DFT results

Q: What does r2SCAN with semicore states give for an O atom (bonded to 2 Ga and 1 Zn at 1.83 to 1.99 Å) in amorphous InGaZnO4 of low density (4.75 g/cm³) (defect-free, quenched sample 3) (remark: such values missed their lab check; a learned potential made the glass)?
A: The electric quadrupole coupling constant C_Q of the O-17 nucleus is 5.29 MHz.